Relaxed structures from a DFT study of a neutral S atom on Si's site in H-covered Si(001)-2×1, strained by −1.5% in its plane

They can include metastable forms and reference structures, such as a clean host or a free molecule. Learned potentials proposed many of the starting structures, and made any amorphous part.

A slab (H48SSi223), relaxed in r2SCAN+rVV10 with the first 64 atoms held:
272
Lattice="15.1441 0 0 0 15.1441 0 0 0 32.5" pbc="T T F"
H 1.122 1.893 6
H 2.664 1.893 6
H 4.908 1.893 6
H 6.45 1.893 6
H 8.694 1.893 6
H 10.236 1.893 6
H 12.48 1.893 6
H 14.022 1.893 6
H 1.122 5.679 6
H 2.664 5.679 6
H 4.908 5.679 6
H 6.45 5.679 6
H 8.694 5.679 6
H 10.236 5.679 6
H 12.48 5.679 6
H 14.022 5.679 6
H 1.122 9.465 6
H 2.664 9.465 6
H 4.908 9.465 6
H 6.45 9.465 6
H 8.694 9.465 6
H 10.236 9.465 6
H 12.48 9.465 6
H 14.022 9.465 6
H 1.122 13.251 6
H 2.664 13.251 6
H 4.908 13.251 6
H 6.45 13.251 6
H 8.694 13.251 6
H 10.236 13.251 6
H 12.48 13.251 6
H 14.022 13.251 6
Si 0 1.893 6.98
Si 3.786 1.893 6.98
Si 7.572 1.893 6.98
Si 11.358 1.893 6.98
Si 0 5.679 6.98
Si 3.786 5.679 6.98
Si 7.572 5.679 6.98
Si 11.358 5.679 6.98
Si 0 9.465 6.98
Si 3.786 9.465 6.98
Si 7.572 9.465 6.98
Si 11.358 9.465 6.98
Si 0 13.251 6.98
Si 3.786 13.251 6.98
Si 7.572 13.251 6.98
Si 11.358 13.251 6.98
Si 0 0 8.354
Si 3.786 0 8.354
Si 7.572 0 8.354
Si 11.358 0 8.354
Si 0 3.786 8.354
Si 3.786 3.786 8.354
Si 7.572 3.786 8.354
Si 11.358 3.786 8.354
Si 0 7.572 8.354
Si 3.786 7.572 8.354
Si 7.572 7.572 8.354
Si 11.358 7.572 8.354
Si 0 11.358 8.354
Si 3.786 11.358 8.354
Si 7.572 11.358 8.354
Si 11.358 11.358 8.354
Si 5.68 -0.001 9.729
Si 9.465 0 9.722
Si 13.25 0 9.728
Si 1.893 3.785 9.724
Si 5.68 3.786 9.729
Si 9.465 3.786 9.723
Si 13.251 3.785 9.729
Si 1.893 7.573 9.724
Si 5.68 7.572 9.729
Si 9.465 7.572 9.722
Si 13.251 7.573 9.729
Si 1.893 11.36 9.725
Si 5.68 11.359 9.729
Si 9.465 11.358 9.722
Si 13.25 11.359 9.728
Si 1.893 15.143 9.725
Si 1.893 1.892 11.095
Si 5.682 1.892 11.104
Si 9.467 1.893 11.093
Si 13.25 1.891 11.105
Si 1.892 5.679 11.094
Si 5.681 5.679 11.104
Si 9.466 5.679 11.092
Si 13.249 5.679 11.103
Si 1.893 9.467 11.095
Si 5.683 9.465 11.104
Si 9.467 9.466 11.093
Si 13.25 9.467 11.104
Si 1.891 13.251 11.1
Si 5.682 13.251 11.106
Si 9.465 13.251 11.092
Si 13.244 13.251 11.104
Si 0.005 1.89 12.474
Si 3.783 1.891 12.471
Si 7.582 1.891 12.474
Si 11.351 1.892 12.474
Si 0.003 5.679 12.472
Si 3.781 5.679 12.471
Si 7.581 5.679 12.472
Si 11.35 5.679 12.474
Si 0.004 9.469 12.474
Si 3.783 9.467 12.471
Si 7.583 9.466 12.474
Si 11.351 9.467 12.474
Si 3.784 13.251 12.475
Si 7.582 13.251 12.475
Si 11.346 13.251 12.477
Si 15.139 13.251 12.472
Si 3.784 0 13.849
Si 0.002 3.784 13.844
Si 3.778 3.785 13.843
Si 7.589 3.786 13.846
Si 11.347 3.785 13.847
Si 0.002 7.574 13.844
Si 3.778 7.573 13.842
Si 7.589 7.572 13.846
Si 11.347 7.573 13.847
Si 0.001 11.362 13.849
Si 3.784 11.357 13.848
Si 0.001 15.14 13.85
Si 7.591 -0.001 13.85
Si 11.342 0.001 13.851
Si 7.591 11.358 13.85
Si 11.343 11.358 13.851
Si 5.691 -0.001 15.204
Si 13.241 0.003 15.208
Si 1.89 3.781 15.228
Si 5.684 3.784 15.194
Si 9.469 3.785 15.247
Si 13.246 3.786 15.204
Si 1.889 7.577 15.228
Si 5.684 7.574 15.194
Si 9.468 7.573 15.247
Si 13.245 7.572 15.204
Si 1.893 11.369 15.23
Si 5.691 11.359 15.204
Si 13.241 11.355 15.208
Si 1.893 15.132 15.231
Si 9.466 0.004 15.258
Si 9.466 11.354 15.258
Si 1.877 1.881 16.601
Si 5.692 1.896 16.566
Si 9.465 1.901 16.644
Si 13.225 1.898 16.577
Si 1.878 5.679 16.599
Si 5.687 5.679 16.554
Si 9.477 5.679 16.628
Si 13.238 5.679 16.571
Si 1.877 9.477 16.6
Si 5.692 9.462 16.566
Si 9.465 9.457 16.644
Si 13.226 9.46 16.577
Si 1.921 13.251 16.629
Si 5.703 13.251 16.573
Si 9.481 13.251 16.638
Si 13.256 13.251 16.57
Si 3.807 1.863 17.928
Si 3.807 5.68 17.927
Si 3.807 9.496 17.928
Si 7.541 1.906 17.996
Si 11.375 1.915 18.01
Si 15.103 1.883 17.953
Si 7.549 5.679 17.961
Si 11.386 5.679 17.996
Si 15.109 5.679 17.958
Si 11.375 9.443 18.01
Si 7.541 9.452 17.996
Si 15.103 9.474 17.953
Si 3.851 13.252 17.986
Si 7.561 13.251 17.985
Si 11.404 13.251 17.987
Si 15.134 13.25 17.954
Si 3.773 3.766 19.266
Si 15.064 3.775 19.317
Si 3.774 7.593 19.266
Si 15.064 7.582 19.318
Si 15.122 11.364 19.33
Si 15.122 15.137 19.33
Si 3.872 0.01 19.355
Si 7.562 0.006 19.358
Si 11.425 0.005 19.361
Si 7.553 3.817 19.37
Si 11.361 3.811 19.404
Si 7.554 7.54 19.369
Si 11.361 7.547 19.404
Si 3.871 11.35 19.355
Si 7.561 11.352 19.358
Si 11.424 11.354 19.36
Si 1.863 3.758 20.576
Si 1.864 7.6 20.576
Si 1.919 11.363 20.611
Si 1.919 15.139 20.611
Si 9.494 0.016 20.653
Si 5.608 3.745 20.693
Si 9.438 3.857 20.746
Si 9.439 7.502 20.746
Si 5.609 7.614 20.692
Si 9.493 11.343 20.653
Si 5.728 0.039 20.827
Si 13.249 3.79 20.818
Si 13.249 7.567 20.818
Si 5.727 11.319 20.827
Si 13.291 11.363 20.804
Si 13.291 15.139 20.804
Si 1.93 1.887 21.947
Si 1.839 5.679 21.856
S 5.492 5.68 21.91
Si 1.931 9.47 21.947
Si 9.507 1.909 22.002
Si 9.506 9.449 22.002
Si 1.925 13.251 21.959
Si 9.495 13.251 21.972
Si 13.303 1.884 22.207
Si 9.324 5.679 22.228
Si 13.244 5.679 22.231
Si 13.304 9.474 22.207
Si 5.726 13.251 22.221
Si 13.284 13.251 22.218
Si 5.769 1.956 22.264
Si 5.768 9.401 22.264
Si 3.651 5.679 23.279
Si 3.738 1.879 23.437
Si 0.125 5.679 23.437
Si 3.739 9.478 23.438
Si 0.157 1.899 23.468
Si 11.332 1.885 23.476
Si 11.281 5.679 23.532
Si 0.158 9.46 23.467
Si 11.332 9.473 23.475
Si 0.139 13.251 23.471
Si 3.723 13.251 23.459
Si 7.714 13.251 23.486
Si 11.29 13.251 23.474
Si 7.768 1.966 23.561
Si 7.768 9.392 23.561
Si 7.642 5.679 23.93
Si 3.204 3.809 24.615
Si 3.203 7.548 24.616
Si 0.74 0.003 24.71
Si 3.139 0.002 24.704
Si 8.306 0.006 24.723
Si 10.708 -0.001 24.716
Si 0.793 3.809 24.672
Si 0.791 7.549 24.671
Si 0.741 11.355 24.709
Si 3.14 11.356 24.704
Si 8.305 11.353 24.722
Si 10.708 11.359 24.715
Si 10.856 3.745 24.789
Si 10.856 7.613 24.79
Si 8.478 3.763 24.936
Si 8.478 7.595 24.936
H 3.812 3.924 25.971
H 3.811 7.431 25.971
H 0.19 0.01 26.097
H 3.712 0.013 26.082
H 11.555 3.709 26.109
H 0.298 3.829 26.079
H 0.295 7.529 26.079
H 11.556 7.649 26.109
H 0.19 11.348 26.096
H 3.712 11.345 26.082
H 7.765 11.377 26.114
H 11.27 11.368 26.098
H 7.766 15.125 26.114
H 11.271 15.133 26.099
H 8 3.525 26.331
H 8 7.832 26.331

A slab (H48SSi223), relaxed in r2SCAN+rVV10 with the first 64 atoms held:
272
Lattice="15.1441 0 0 0 15.1441 0 0 0 32.5" pbc="T T F"
H 1.122 1.893 6
H 2.664 1.893 6
H 4.908 1.893 6
H 6.45 1.893 6
H 8.694 1.893 6
H 10.236 1.893 6
H 12.48 1.893 6
H 14.022 1.893 6
H 1.122 5.679 6
H 2.664 5.679 6
H 4.908 5.679 6
H 6.45 5.679 6
H 8.694 5.679 6
H 10.236 5.679 6
H 12.48 5.679 6
H 14.022 5.679 6
H 1.122 9.465 6
H 2.664 9.465 6
H 4.908 9.465 6
H 6.45 9.465 6
H 8.694 9.465 6
H 10.236 9.465 6
H 12.48 9.465 6
H 14.022 9.465 6
H 1.122 13.251 6
H 2.664 13.251 6
H 4.908 13.251 6
H 6.45 13.251 6
H 8.694 13.251 6
H 10.236 13.251 6
H 12.48 13.251 6
H 14.022 13.251 6
Si 0 1.893 6.98
Si 3.786 1.893 6.98
Si 7.572 1.893 6.98
Si 11.358 1.893 6.98
Si 0 5.679 6.98
Si 3.786 5.679 6.98
Si 7.572 5.679 6.98
Si 11.358 5.679 6.98
Si 0 9.465 6.98
Si 3.786 9.465 6.98
Si 7.572 9.465 6.98
Si 11.358 9.465 6.98
Si 0 13.251 6.98
Si 3.786 13.251 6.98
Si 7.572 13.251 6.98
Si 11.358 13.251 6.98
Si 0 0 8.354
Si 3.786 0 8.354
Si 7.572 0 8.354
Si 11.358 0 8.354
Si 0 3.786 8.354
Si 3.786 3.786 8.354
Si 7.572 3.786 8.354
Si 11.358 3.786 8.354
Si 0 7.572 8.354
Si 3.786 7.572 8.354
Si 7.572 7.572 8.354
Si 11.358 7.572 8.354
Si 0 11.358 8.354
Si 3.786 11.358 8.354
Si 7.572 11.358 8.354
Si 11.358 11.358 8.354
Si 1.893 0.001 9.722
Si 5.679 0 9.729
Si 9.465 0 9.723
Si 13.251 0 9.729
Si 1.893 3.786 9.723
Si 5.679 3.786 9.729
Si 9.465 3.786 9.723
Si 13.251 3.786 9.729
Si 1.893 7.572 9.723
Si 5.679 7.572 9.729
Si 9.465 7.572 9.723
Si 13.251 7.572 9.729
Si 1.893 11.358 9.722
Si 5.679 11.358 9.729
Si 9.465 11.358 9.723
Si 13.251 11.358 9.729
Si 1.893 1.892 11.094
Si 5.68 1.893 11.105
Si 9.465 1.893 11.094
Si 13.251 1.893 11.106
Si 1.893 5.679 11.093
Si 5.678 5.679 11.104
Si 9.465 5.679 11.094
Si 13.252 5.679 11.104
Si 1.893 9.466 11.094
Si 5.679 9.465 11.106
Si 9.465 9.465 11.094
Si 13.251 9.465 11.105
Si 1.893 13.251 11.09
Si 5.68 13.25 11.105
Si 9.465 13.251 11.094
Si 13.25 13.252 11.105
Si 0.007 1.892 12.473
Si 3.78 1.892 12.474
Si 7.58 1.893 12.475
Si 11.351 1.893 12.475
Si 0.007 5.678 12.473
Si 3.779 5.68 12.473
Si 7.578 5.679 12.473
Si 11.352 5.679 12.473
Si 0.006 9.466 12.474
Si 3.779 9.466 12.473
Si 7.579 9.465 12.475
Si 11.351 9.465 12.475
Si 0.007 13.251 12.47
Si 3.779 13.252 12.47
Si 7.579 13.251 12.475
Si 11.351 13.252 12.475
Si 7.584 0 13.849
Si 11.347 0.001 13.849
Si 0.01 3.785 13.848
Si 3.776 3.786 13.848
Si 7.583 3.787 13.848
Si 11.347 3.787 13.848
Si 0.01 7.572 13.848
Si 3.776 7.573 13.848
Si 7.583 7.571 13.848
Si 11.347 7.57 13.848
Si 0.009 11.36 13.846
Si 3.776 11.361 13.845
Si 7.584 11.357 13.849
Si 11.346 11.358 13.849
Si 0.01 15.142 13.846
Si 3.777 15.142 13.847
Si 5.68 0 15.201
Si 9.465 0.001 15.248
Si 13.251 -0.001 15.2
Si 1.894 3.785 15.242
Si 5.68 3.786 15.199
Si 9.465 3.788 15.244
Si 13.251 3.784 15.2
Si 1.892 7.572 15.242
Si 5.679 7.574 15.2
Si 9.465 7.57 15.244
Si 13.251 7.572 15.199
Si 1.893 11.36 15.238
Si 5.678 11.36 15.199
Si 9.465 11.356 15.248
Si 13.25 11.358 15.2
Si 1.893 15.142 15.238
Si 1.893 1.89 16.62
Si 5.683 1.895 16.567
Si 9.466 1.897 16.631
Si 13.249 1.891 16.565
Si 1.893 5.679 16.622
Si 5.679 5.68 16.564
Si 9.465 5.679 16.631
Si 13.252 5.678 16.564
Si 1.893 9.468 16.62
Si 5.681 9.467 16.564
Si 9.465 9.461 16.631
Si 13.248 9.464 16.565
Si 1.893 13.251 16.622
Si 5.68 13.251 16.566
Si 9.465 13.251 16.631
Si 13.25 13.25 16.566
Si 3.817 1.89 17.965
Si 7.548 1.896 17.981
Si 11.385 1.894 17.977
Si 15.115 1.887 17.964
Si 3.818 5.68 17.968
Si 7.536 5.679 17.973
Si 11.394 5.679 17.973
Si 15.112 5.678 17.968
Si 3.816 9.47 17.964
Si 7.544 9.464 17.976
Si 11.384 9.462 17.979
Si 15.113 9.468 17.964
Si 15.113 13.25 17.967
Si 3.818 13.252 17.967
Si 7.539 13.251 17.975
Si 11.391 13.25 17.975
Si 3.832 -0.001 19.343
Si 3.829 3.783 19.337
Si 11.416 3.793 19.348
Si 15.103 3.781 19.336
Si 3.828 7.576 19.336
Si 7.514 7.566 19.346
Si 11.41 7.565 19.35
Si 15.101 7.574 19.337
Si 3.832 11.36 19.342
Si 15.098 11.358 19.342
Si 15.098 15.141 19.342
Si 7.526 0.001 19.352
Si 11.405 0.001 19.351
Si 7.521 3.794 19.352
Si 7.525 11.356 19.351
Si 11.404 11.356 19.351
Si 9.471 3.671 20.581
Si 1.894 3.783 20.622
Si 1.892 7.574 20.621
Si 9.46 7.691 20.573
Si 1.894 11.359 20.623
Si 9.464 11.363 20.629
Si 1.892 15.142 20.623
Si 9.466 15.138 20.629
Si 5.672 3.777 20.8
Si 13.259 3.777 20.799
Si 5.672 7.578 20.799
Si 13.258 7.58 20.8
Si 5.675 11.363 20.809
Si 13.254 11.362 20.809
Si 5.676 15.138 20.81
Si 13.255 15.137 20.809
Si 1.893 1.891 21.962
Si 9.468 1.867 21.989
Si 1.892 5.679 21.957
S 9.464 5.674 21.961
Si 1.893 9.466 21.962
Si 9.462 9.489 21.987
Si 1.893 13.251 21.966
Si 9.465 13.251 21.976
Si 5.674 1.888 22.215
Si 13.257 1.887 22.213
Si 5.69 5.678 22.183
Si 13.239 5.677 22.182
Si 5.673 9.468 22.213
Si 13.256 9.468 22.214
Si 13.253 13.25 22.224
Si 5.677 13.25 22.224
Si 0.105 1.891 23.47
Si 3.68 1.89 23.471
Si 7.669 1.872 23.471
Si 11.265 1.869 23.473
Si 0.088 5.679 23.469
Si 3.697 5.678 23.468
Si 7.652 5.677 23.482
Si 11.275 5.671 23.478
Si 0.105 9.467 23.471
Si 3.681 9.466 23.47
Si 7.665 9.485 23.472
Si 11.261 9.482 23.469
Si 11.258 13.247 23.478
Si 0.105 13.25 23.475
Si 3.681 13.25 23.475
Si 7.672 13.251 23.478
Si 0.693 0 24.717
Si 3.092 -0.001 24.718
Si 0.691 3.788 24.708
Si 3.093 3.787 24.709
Si 8.28 3.768 24.671
Si 10.656 3.764 24.674
Si 0.692 7.57 24.709
Si 3.095 7.569 24.709
Si 8.274 7.588 24.671
Si 10.65 7.583 24.665
Si 0.694 11.357 24.717
Si 3.093 11.357 24.717
Si 8.264 11.364 24.725
Si 10.662 11.36 24.724
Si 8.268 15.137 24.725
Si 10.666 15.133 24.726
H 11.237 3.849 26.048
H 7.7 3.851 26.045
H 7.697 7.506 26.047
H 11.231 7.495 26.038
H 0.131 0.005 26.1
H 3.653 0.003 26.101
H 7.706 0.006 26.108
H 0.136 3.791 26.095
H 3.646 3.788 26.095
H 0.139 7.569 26.095
H 3.649 7.566 26.095
H 11.225 11.348 26.107
H 0.133 11.354 26.101
H 3.655 11.352 26.1
H 7.703 11.356 26.109
H 11.227 15.142 26.11

A slab (H48SSi223), relaxed in r2SCAN+rVV10 with the first 64 atoms held:
272
Lattice="15.1441 0 0 0 15.1441 0 0 0 32.5" pbc="T T F"
H 1.122 1.893 6
H 2.664 1.893 6
H 4.908 1.893 6
H 6.45 1.893 6
H 8.694 1.893 6
H 10.236 1.893 6
H 12.48 1.893 6
H 14.022 1.893 6
H 1.122 5.679 6
H 2.664 5.679 6
H 4.908 5.679 6
H 6.45 5.679 6
H 8.694 5.679 6
H 10.236 5.679 6
H 12.48 5.679 6
H 14.022 5.679 6
H 1.122 9.465 6
H 2.664 9.465 6
H 4.908 9.465 6
H 6.45 9.465 6
H 8.694 9.465 6
H 10.236 9.465 6
H 12.48 9.465 6
H 14.022 9.465 6
H 1.122 13.251 6
H 2.664 13.251 6
H 4.908 13.251 6
H 6.45 13.251 6
H 8.694 13.251 6
H 10.236 13.251 6
H 12.48 13.251 6
H 14.022 13.251 6
Si 0 1.893 6.98
Si 3.786 1.893 6.98
Si 7.572 1.893 6.98
Si 11.358 1.893 6.98
Si 0 5.679 6.98
Si 3.786 5.679 6.98
Si 7.572 5.679 6.98
Si 11.358 5.679 6.98
Si 0 9.465 6.98
Si 3.786 9.465 6.98
Si 7.572 9.465 6.98
Si 11.358 9.465 6.98
Si 0 13.251 6.98
Si 3.786 13.251 6.98
Si 7.572 13.251 6.98
Si 11.358 13.251 6.98
Si 0 0 8.354
Si 3.786 0 8.354
Si 7.572 0 8.354
Si 11.358 0 8.354
Si 0 3.786 8.354
Si 3.786 3.786 8.354
Si 7.572 3.786 8.354
Si 11.358 3.786 8.354
Si 0 7.572 8.354
Si 3.786 7.572 8.354
Si 7.572 7.572 8.354
Si 11.358 7.572 8.354
Si 0 11.358 8.354
Si 3.786 11.358 8.354
Si 7.572 11.358 8.354
Si 11.358 11.358 8.354
Si 5.679 0 9.729
Si 9.464 -0.001 9.723
Si 13.251 -0.001 9.729
Si 1.893 3.785 9.723
Si 5.679 3.786 9.729
Si 9.465 3.786 9.722
Si 13.251 3.786 9.729
Si 1.893 7.573 9.723
Si 5.679 7.572 9.729
Si 9.465 7.573 9.722
Si 13.251 7.573 9.729
Si 1.894 11.36 9.723
Si 5.679 11.358 9.729
Si 9.464 11.359 9.723
Si 13.251 11.359 9.729
Si 1.894 15.142 9.724
Si 1.894 1.891 11.093
Si 5.678 1.892 11.104
Si 9.463 1.892 11.093
Si 13.252 1.892 11.105
Si 1.895 5.679 11.093
Si 5.678 5.679 11.104
Si 9.463 5.679 11.092
Si 13.252 5.679 11.105
Si 1.894 9.467 11.093
Si 5.678 9.466 11.104
Si 9.463 9.466 11.093
Si 13.252 9.466 11.105
Si 1.897 13.251 11.098
Si 5.679 13.251 11.105
Si 9.462 13.251 11.094
Si 13.252 13.251 11.107
Si 0.008 1.89 12.472
Si 3.78 1.891 12.474
Si 7.577 1.892 12.473
Si 11.35 1.891 12.471
Si 0.009 5.679 12.472
Si 3.78 5.679 12.474
Si 7.577 5.679 12.472
Si 11.35 5.679 12.47
Si 0.008 9.468 12.472
Si 3.78 9.467 12.474
Si 7.577 9.466 12.473
Si 11.35 9.467 12.471
Si 0.009 13.251 12.476
Si 3.784 13.251 12.48
Si 7.576 13.251 12.476
Si 11.349 13.251 12.472
Si 11.343 -0.001 13.847
Si 0.017 3.784 13.843
Si 3.776 3.785 13.847
Si 7.579 3.785 13.845
Si 11.345 3.785 13.842
Si 0.017 7.574 13.844
Si 3.776 7.574 13.847
Si 7.579 7.572 13.845
Si 11.346 7.573 13.842
Si 11.343 11.36 13.847
Si 0.014 0 13.851
Si 3.78 0.002 13.854
Si 7.578 0.001 13.85
Si 0.014 11.358 13.851
Si 3.78 11.356 13.854
Si 7.578 11.357 13.85
Si 1.898 0.001 15.248
Si 5.682 0.006 15.214
Si 1.896 3.785 15.245
Si 5.678 3.785 15.202
Si 9.462 3.784 15.238
Si 13.253 3.781 15.187
Si 1.896 7.573 15.245
Si 5.678 7.574 15.202
Si 9.462 7.574 15.238
Si 13.253 7.577 15.187
Si 1.898 11.357 15.248
Si 5.682 11.352 15.214
Si 9.46 11.36 15.244
Si 13.248 11.363 15.196
Si 9.46 15.142 15.244
Si 13.248 15.14 15.196
Si 13.266 5.679 16.541
Si 1.903 1.895 16.632
Si 5.68 1.903 16.584
Si 9.457 1.894 16.624
Si 13.251 1.89 16.555
Si 1.901 5.679 16.626
Si 5.667 5.679 16.564
Si 9.458 5.679 16.616
Si 1.904 9.464 16.632
Si 5.68 9.455 16.584
Si 9.457 9.464 16.624
Si 13.252 9.468 16.555
Si 1.894 13.251 16.629
Si 5.676 13.251 16.573
Si 9.457 13.251 16.63
Si 13.246 13.251 16.568
Si 11.4 5.679 17.931
Si 3.821 1.908 17.994
Si 7.547 1.901 17.991
Si 11.385 1.881 17.956
Si 15.112 1.884 17.957
Si 3.818 5.679 17.985
Si 7.533 5.679 17.96
Si 15.115 5.679 17.958
Si 3.821 9.45 17.994
Si 7.547 9.457 17.991
Si 11.385 9.476 17.956
Si 15.112 9.474 17.957
Si 3.815 13.251 17.977
Si 7.535 13.251 17.981
Si 11.381 13.251 17.972
Si 15.11 13.25 17.969
Si 11.397 0.002 19.346
Si 15.093 -0.001 19.342
Si 11.44 3.792 19.306
Si 15.11 3.778 19.319
Si 11.439 7.566 19.307
Si 15.11 7.581 19.319
Si 11.397 11.357 19.346
Si 15.094 11.359 19.342
Si 3.83 0.002 19.35
Si 7.512 0.003 19.356
Si 3.85 3.802 19.379
Si 7.499 3.811 19.364
Si 7.499 7.547 19.364
Si 3.85 7.556 19.379
Si 3.83 11.356 19.35
Si 7.512 11.355 19.356
Si 1.887 0.003 20.626
Si 9.456 0.025 20.626
Si 1.884 3.79 20.625
Si 9.494 3.79 20.56
Si 1.883 7.568 20.624
Si 9.494 7.568 20.561
Si 9.456 11.333 20.626
Si 1.888 11.356 20.626
Si 5.667 0.008 20.825
Si 13.268 3.77 20.782
Si 13.268 7.589 20.782
Si 5.667 11.351 20.825
Si 13.245 11.36 20.805
Si 13.245 15.142 20.805
Si 5.687 3.832 20.874
Si 5.687 7.526 20.874
S 9.431 5.679 21.817
Si 1.884 1.897 21.964
Si 9.447 1.936 21.983
Si 1.811 5.68 21.962
Si 9.447 9.422 21.983
Si 1.884 9.462 21.964
Si 1.886 13.251 21.962
Si 9.456 13.251 21.965
Si 13.209 5.679 22.148
Si 5.665 1.904 22.229
Si 13.24 1.892 22.208
Si 5.665 9.454 22.229
Si 13.24 9.466 22.209
Si 5.67 13.251 22.224
Si 13.241 13.251 22.217
Si 5.739 5.679 22.36
Si 11.142 5.68 23.288
Si 3.637 5.679 23.424
Si 0.087 1.892 23.461
Si 3.664 1.91 23.483
Si 11.248 1.915 23.47
Si 7.655 1.951 23.484
Si 0.022 5.679 23.478
Si 3.664 9.448 23.484
Si 7.655 9.408 23.484
Si 11.248 9.445 23.47
Si 0.088 9.465 23.461
Si 0.094 13.251 23.466
Si 3.671 13.251 23.476
Si 7.667 13.251 23.474
Si 11.246 13.251 23.473
Si 6.761 5.679 24.521
Si 10.559 3.836 24.605
Si 10.558 7.523 24.605
Si 0.678 0.002 24.708
Si 3.078 0.006 24.712
Si 8.252 0.026 24.69
Si 10.649 0.013 24.703
Si 0.655 3.786 24.706
Si 3.057 3.814 24.707
Si 3.058 7.543 24.708
Si 0.656 7.572 24.706
Si 8.251 11.333 24.69
Si 10.649 11.346 24.704
Si 0.678 11.356 24.708
Si 3.078 11.353 24.712
Si 8.17 3.81 24.83
Si 8.17 7.549 24.829
H 11.263 4.076 25.901
H 11.263 7.283 25.902
H 0.111 0.002 26.089
H 3.629 0 26.099
H 7.7 0.03 26.076
H 11.209 0.02 26.087
H 0.086 3.77 26.086
H 3.594 3.82 26.098
H 3.596 7.537 26.098
H 0.086 7.588 26.086
H 7.699 11.329 26.077
H 11.209 11.339 26.087
H 0.112 11.357 26.089
H 3.629 11.358 26.099
H 7.994 3.349 26.244
H 7.992 8.01 26.243
